DFT results

- germanium (100) surface in the 2×1 reconstruction with one fluorine atom at each end of every dimer, etch step (*Ge)GeF3 + H2O(g) → *GeH + GeF3(OH)(g) (H2O breaking the last Ge-Ge back bond; once the site has reacted with 2 F2), cell area 1.28 nm²: r2SCAN+rVV10 (remark: other bonds change too; the saddle covers only a later part of the step) Ge-O distance at the transition state (a bond that the reaction forms) 1.78 Å, Ge-H distance at the transition state (a bond that the reaction forms) 1.86 Å, scissile O–H bond length in the transition structure 1.18 angstrom, TS bond distance of the Ge–Ge bond cleaved in the reaction 4.04 angstrom, ν_imag(TS) (lower bound) 565 cm-1
- α-cristobalite SiO₂(101) surface with 4.9 single silanol groups/nm², reaction O-Ge(OEt)3* + H2O → O-Ge(OH)(OEt)2* + EtOH (co-reactant's ligand exchange; following O-H* + Ge(OEt)4 → O-Ge(OEt)3* + EtOH; the grafted Ge is bonded to one O of the surface), cell area 1.63 nm²: r2SCAN+rVV10 saddle-point distance R(Ge···O) of the bond formed in the reaction 1.96 angstrom, H-O distance at the transition state (a bond that the reaction forms, shorter of two) 1.21 Å, H-O distance at the transition state (a bond that the reaction forms, longer of two) 1.41 Å, transition-state O-H bond length, shorter of the two bonds broken 1.06 angstrom, interatomic O-H distance at the TS for the longer of two bonds that break 1.21 angstrom, TS bond length of the scissile Ge-O bond 1.97 angstrom